Computed values

Calculations on CaGaN in P4/nmm with r2SCAN+rVV10 yield a mean surface energy of the equilibrium shape of 0.88 J/m², a share of the equilibrium shape on its main form of face of 68 %, a flatness of the equilibrium shape of 1, an elongation of the equilibrium shape of 1.35, a sphericity of the equilibrium shape of 0.82 and a formation energy of a 5 nm particle of -0.781 eV per atom.

With r²SCAN, we obtain for Sc₁₀Ga₃Sb₃ in Amm2 a mean surface energy of the equilibrium shape of 1.30 J/m², a share of the equilibrium shape on its main form of face of 21 %, a flatness of the equilibrium shape of 1.168, an elongation of the equilibrium shape of 1.02, a sphericity of the equilibrium shape of 0.96 and a formation energy of a 5 nm particle of -0.590 eV per atom.

Calculations on CaNb₂Ir₂ in I4/mmm with r2SCAN+rVV10 yield a mean surface energy of the equilibrium shape of 2.11 J/m², a share of the equilibrium shape on its main form of face of 30 %, a flatness of the equilibrium shape of 1.28, an elongation of the equilibrium shape of 1, a sphericity of the equilibrium shape of 0.95 and a formation energy of a 5 nm particle of -0.161 eV per atom.

With r2SCAN+rVV10, we obtain for Ca₃InSn₃ in P1̄ a mean surface energy of the equilibrium shape of 0.67 J/m², a share of the equilibrium shape on its main form of face of 24 %, a flatness of the equilibrium shape of 1.104, an elongation of the equilibrium shape of 1.23, a sphericity of the equilibrium shape of 0.92 and a formation energy of a 5 nm particle of -0.501 eV per atom.

With r²SCAN, we obtain for L11 PdAg in R-3m a mean surface energy of the equilibrium shape of 1.297 J/m², a flatness of the equilibrium shape of 1, an elongation of the equilibrium shape of 1.04, a sphericity of the equilibrium shape of 0.93 and a formation energy of a 5 nm particle of 0.090 eV per atom.

With r²SCAN, we obtain for Sc₃Zr₂In₃ in P6₃/mcm a mean surface energy of the equilibrium shape of 1.33 J/m², a share of the equilibrium shape on its main form of face of 31 %, a flatness of the equilibrium shape of 1.025, an elongation of the equilibrium shape of 1, a sphericity of the equilibrium shape of 0.97 and a formation energy of a 5 nm particle of -0.141 eV per atom.

With r²SCAN, we obtain for Fe2Ni3 in I4/mmm a mean surface energy of the equilibrium shape of 2.44 J/m², a flatness of the equilibrium shape of 1.01, an elongation of the equilibrium shape of 1, a sphericity of the equilibrium shape of 0.96 and a formation energy of a 5 nm particle of 0.126 eV per atom.

With r²SCAN, we obtain for MnCo₃Ge₂ in P3̄m1 a mean surface energy of the equilibrium shape of 1.636 J/m², a share of the equilibrium shape on its main form of face of 39 %, a flatness of the equilibrium shape of 1.14, an elongation of the equilibrium shape of 1, a sphericity of the equilibrium shape of 0.93 and a formation energy of a 5 nm particle of -0.032 eV per atom.

Calculations on Mg₂Ag₆Ga in P6̄2m with r2SCAN+rVV10 yield a mean surface energy of the equilibrium shape of 1.16 J/m², a share of the equilibrium shape on its main form of face of 35 %, a flatness of the equilibrium shape of 1.092, an elongation of the equilibrium shape of 1, a sphericity of the equilibrium shape of 0.97 and a formation energy of a 5 nm particle of 0.077 eV per atom.

With r²SCAN, we obtain for Sc4GeTe3 in P63/mmc a mean surface energy of the equilibrium shape of 0.827 J/m², a share of the equilibrium shape on its main form of face of 45 %, a flatness of the equilibrium shape of 1, an elongation of the equilibrium shape of 1.21, a sphericity of the equilibrium shape of 0.94 and a formation energy of a 5 nm particle of -1.120 eV per atom.

With r²SCAN, we obtain for CaSnGeO₅ in C2/c a mean surface energy of the equilibrium shape of 1.23 J/m², a share of the equilibrium shape on its main form of face of 35 %, a flatness of the equilibrium shape of 1.49, an elongation of the equilibrium shape of 1.09, a sphericity of the equilibrium shape of 0.893 and a formation energy of a 5 nm particle of -2.169 eV per atom.

Calculations on NiCu₂Zn₅ in P4/mmm with r2SCAN+rVV10 yield a mean surface energy of the equilibrium shape of 1.525 J/m², a flatness of the equilibrium shape of 1, an elongation of the equilibrium shape of 1, a sphericity of the equilibrium shape of 0.93 and a formation energy of a 5 nm particle of 0.017 eV per atom.

With r2SCAN+rVV10, we obtain for Sc₄SbTe₄ in I4/m a mean surface energy of the equilibrium shape of 0.58 J/m², a share of the equilibrium shape on its main form of face of 52 %, a flatness of the equilibrium shape of 1.355, an elongation of the equilibrium shape of 1, a sphericity of the equilibrium shape of 0.86 and a formation energy of a 5 nm particle of -1.166 eV per atom.

With r²SCAN, we obtain for Hf₂Zr₃N₄ in C2/m a mean surface energy of the equilibrium shape of 1.639 J/m², a share of the equilibrium shape on its main form of face of 62 %, a flatness of the equilibrium shape of 1.03, an elongation of the equilibrium shape of 1, a sphericity of the equilibrium shape of 0.83 and a formation energy of a 5 nm particle of -1.552 eV per atom.

With r²SCAN, we obtain for pyrochlore-type lanthanum zirconate (face: (1 1 1)) (remark: with most of the surface rearranged) a mean surface energy of the equilibrium shape of 1.24 J/m², a share of the equilibrium shape on its main form of face of 100 %, a flatness of the equilibrium shape of 1, an elongation of the equilibrium shape of 1, a sphericity of the equilibrium shape of 0.93 and a formation energy of a 5 nm particle of -3.657 eV per atom.

With r²SCAN, we obtain for YHf₂B₆ in P6/mmm (face: (1 0 3)) a mean surface energy of the equilibrium shape of 2.798 J/m², a flatness of the equilibrium shape of 1.09, an elongation of the equilibrium shape of 1, a sphericity of the equilibrium shape of 0.95 and a formation energy of a 5 nm particle of -0.704 eV per atom.

With GGA-PBEsol, we obtain for CsCaCo₄P₄ in P4/mmm a mean surface energy of the equilibrium shape of 0.66 J/m², a share of the equilibrium shape on its main form of face of 59 %, a flatness of the equilibrium shape of 3.561, an elongation of the equilibrium shape of 1, a sphericity of the equilibrium shape of 0.73 and a formation energy of a 5 nm particle of -0.657 eV per atom.

Calculations on MgGa₂SiN₄ in Pmn2₁ with r²SCAN yield a mean surface energy of the equilibrium shape of 2.076 J/m², a share of the equilibrium shape on its main form of face of 40 %, a flatness of the equilibrium shape of 1.01 and a formation energy of a 5 nm particle of -0.808 eV per atom.

Calculations on Cu₂MgSiSe₃S in Pmn2₁ with r2SCAN+rVV10 yield a mean surface energy of the equilibrium shape of 0.48 J/m², a share of the equilibrium shape on its main form of face of 32 % and a flatness of the equilibrium shape of 1.53.

Calculations on UZrC₂ in R3̄m with GGA-PBEsol yield a mean surface energy of the equilibrium shape of 1.76 J/m², a share of the equilibrium shape on its main form of face of 99 %, a flatness of the equilibrium shape of 1, an elongation of the equilibrium shape of 1.03, a sphericity of the equilibrium shape of 0.81 and a formation energy of a 5 nm particle of -0.296 eV per atom.

With r²SCAN, we obtain for MnFeGa2 in Pmmm a mean surface energy of the equilibrium shape of 1.23 J/m², a flatness of the equilibrium shape of 1, an elongation of the equilibrium shape of 1.08, a sphericity of the equilibrium shape of 0.89 and a formation energy of a 5 nm particle of -0.030 eV per atom.

With r2SCAN+rVV10, we obtain for Hf4ZnN2 in R-3m a mean surface energy of the equilibrium shape of 2.15 J/m², a flatness of the equilibrium shape of 1.009, an elongation of the equilibrium shape of 1, a sphericity of the equilibrium shape of 0.91 and a formation energy of a 5 nm particle of -0.966 eV per atom.

Calculations on InIrO₄ in P2/c with r²SCAN yield a mean surface energy of the equilibrium shape of 1.15 J/m², a share of the equilibrium shape on its main form of face of 31 %, a flatness of the equilibrium shape of 1.19, an elongation of the equilibrium shape of 1.26, a sphericity of the equilibrium shape of 0.91 and a formation energy of a 5 nm particle of -1.056 eV per atom.

With r2SCAN+rVV10, we obtain for Cs2CaCl4 in I4/mmm a mean surface energy of the equilibrium shape of 0.22 J/m², a share of the equilibrium shape on its main form of face of 46 %, a flatness of the equilibrium shape of 1.612, an elongation of the equilibrium shape of 1 and a formation energy of a 5 nm particle of -2.515 eV per atom.

With r²SCAN, we obtain for Mn₂Fe₃Ga₃ in C2/m a mean surface energy of the equilibrium shape of 1.45 J/m², a flatness of the equilibrium shape of 1, an elongation of the equilibrium shape of 1.07, a sphericity of the equilibrium shape of 0.92 and a formation energy of a 5 nm particle of 0.120 eV per atom.

Calculations on Nb₃Te₂ in C2/m with r2SCAN+rVV10 yield a mean surface energy of the equilibrium shape of 0.67 J/m², a share of the equilibrium shape on its main form of face of 46 %, a flatness of the equilibrium shape of 1.4, an elongation of the equilibrium shape of 1.91, a sphericity of the equilibrium shape of 0.80 and a formation energy of a 5 nm particle of -0.198 eV per atom.

With GGA-PBEsol, we obtain for Sc₂Zr₃C₄ in C2/m a mean surface energy of the equilibrium shape of 1.643 J/m², a share of the equilibrium shape on its main form of face of 56 %, a flatness of the equilibrium shape of 1.21, an elongation of the equilibrium shape of 1.02, a sphericity of the equilibrium shape of 0.84 and a formation energy of a 5 nm particle of -0.556 eV per atom.

With GGA-PBEsol, we obtain for LiCoSn₄ in I4/mcm (face: (0 0 1)) a mean surface energy of the equilibrium shape of 0.70 J/m², a share of the equilibrium shape on its main form of face of 22 %, a flatness of the equilibrium shape of 1.3, an elongation of the equilibrium shape of 1, a sphericity of the equilibrium shape of 0.96 and a formation energy of a 5 nm particle of -0.089 eV per atom.

Calculations on MgCu4Sn in F-43m with r²SCAN yield a mean surface energy of the equilibrium shape of 1.397 J/m², a flatness of the equilibrium shape of 1, an elongation of the equilibrium shape of 1, a sphericity of the equilibrium shape of 0.99 and a formation energy of a 5 nm particle of 0.033 eV per atom.

With r2SCAN+rVV10, we obtain for Ba₂PtSn₆ in Amm2 (remark: with most of the surface rearranged) a mean surface energy of the equilibrium shape of 0.68 J/m², a share of the equilibrium shape on its main form of face of 21 %, a flatness of the equilibrium shape of 1.083, an elongation of the equilibrium shape of 1, a sphericity of the equilibrium shape of 0.95 and a formation energy of a 5 nm particle of -0.395 eV per atom.

With r²SCAN, we obtain for Ti₃MoGa₂ in P3̄m1 a mean surface energy of the equilibrium shape of 2.29 J/m², a share of the equilibrium shape on its main form of face of 27 %, a flatness of the equilibrium shape of 1.024, an elongation of the equilibrium shape of 1, a sphericity of the equilibrium shape of 0.97 and a formation energy of a 5 nm particle of -0.229 eV per atom.

With r2SCAN+rVV10, we obtain for Hf₄Bi₃Te in P6̄m2 (remark: with most of the surface rearranged) a mean surface energy of the equilibrium shape of 0.84 J/m², a flatness of the equilibrium shape of 1, an elongation of the equilibrium shape of 1.29 and a formation energy of a 5 nm particle of -0.094 eV per atom.